compound	symmetry	system	functional	density of states within about 0.4 eV of the Fermi level [states/eV per atom]
tetragonal Ti₂NbMo₅	I4/mmm, No. 139	niobium-site zirconium, 1 in 4	DFT (PBEsol)	1.004